monoclinic Fe3Co2Pt4 in C2/m
functional: DFT-r2SCAN
magnetic moment per atom: 1.59 μB per atom

orthorhombic MnBiO4(010) in Cmmm, 13.5 Å thick layer
functional: DFT-r2SCAN
magnetic moment per atom: 0.50 μB per atom